Compound & Symmetry & System & Functional & Result \\
\hline
TiSiO$_4$ & Cmmm & - & PBE+U & lowest ω$_{opt}$(Γ) (< 0 if imaginary) 167.5 1/cm \\
BiAlO$_3$ & R-3 & +2.4% biaxial strain in the (0001) plane, other dimensions held & PBE+D3(BJ) & lowest ω$_{opt}$(Γ) (< 0 if imaginary) 103.6 1/cm \\
Hf$_2$CSi & Pmmn & - & PET-OMat-S (machine-learned potential) & lowest ω$_{opt}$(Γ) (< 0 if imaginary) -31.22 1/cm \\
CuRb$_5$Se$_3$ & P-62m & +2% biaxial strain in the (11-20) plane & PET-OMat-S (machine-learned potential) & lowest ω$_{opt}$(Γ) (< 0 if imaginary) 28.26 1/cm \\
HgZnSeTe & R3m & - & PBEsol & lowest ω$_{opt}$(Γ) (< 0 if imaginary) 26.08 1/cm \\
MoHfN$_2$ & P-6m2 & -4.5% biaxial strain in the (0001) plane & r2SCAN & lowest ω$_{opt}$(Γ) (< 0 if imaginary) -135.8 1/cm \\
AgInCl₄ & #12 & -1.5% biaxial strain in the (100) plane & LDA & lowest ω$_{opt}$(Γ) (< 0 if imaginary) 38.68 1/cm \\
Cd$_4$Te$_3$Se & P-43m & -3% biaxial strain in the (111) plane & Stillinger-Weber (force field) & lowest ω$_{opt}$(Γ) (< 0 if imaginary) 74.36 1/cm \\
Mg$_2$Na$_4$SeS$_3$ & Fmm2 & +3% uniaxial strain along [010] & PBEsol & lowest ω$_{opt}$(Γ) (< 0 if imaginary) 101.5 1/cm; average electronic part of the relative permittivity 3.622; direction-averaged n(0) 1.903 \\
GaInAs$_2$ & P3m1 & +1.6% biaxial strain in the (0001) plane & GFN1-xTB (tight binding) & lowest ω$_{opt}$(Γ) (< 0 if imaginary) 15.91 1/cm \\
Nb$_2$Pd$_3$S$_8$ & Pbam & - & PET-OMat-S (machine-learned potential) & lowest ω$_{opt}$(Γ) (< 0 if imaginary) 27.29 1/cm \\
InLiTe$_2$ & R3m & - & PBEsol & lowest ω$_{opt}$(Γ) (< 0 if imaginary) 28.75 1/cm \\